Within HSE06 hybrid DFT, an As atom (bonded to 1 Ga at 2.45 Å, 1 Al at 2.59 Å and 1 In at 2.67 Å; 2.3 Å from the defect's centre; 0.8 Å into the In0.5Ga0.5As from the interface) at an As dangling bond (backed by one Al, one Ga and one In) with added OH (charge -2; 0.1 Å into the In0.5Ga0.5As from the interface) in a stack of Al2O3 on As-terminated In0.5Ga0.5As(001) (remark: one small model of the interface; the alloy is an ordered stand-in; the passivant doesn't stay bonded at the defect; the defect has rebonded away from its first site) is found to have a q_IAO(As) in the ground state of -0.34 e.
An As atom (bonded to 1 Al at 2.43 Å and 3 Ga at 2.45 to 2.48 Å; 4.1 Å from the defect's centre; 4.9 Å into the Al0.25Ga0.75As from the interface) at Ga on As's site (charge -1; spin moment 1 μB; 4.9 Å into the Al0.25Ga0.75As from the interface) in a stack of Al0.25Ga0.75As coherently grown on (001)-oriented GaAs was studied in HSE06 hybrid DFT (remark: one small model of the interface; the alloy is an ordered stand-in; not converged with the cell's size), where its q_IAO(As) in the ground state equals -0.14 e.